DFT results

Crystal  Symmetry  Case  Theory  Remark  Re site-projected magnetic moment inside the PAW augmentation sphere, defect charge 0 [μ_B]
anatase TiO2  I41/amd  Re on Ti's site  r2SCAN  the spin is unsure  2.22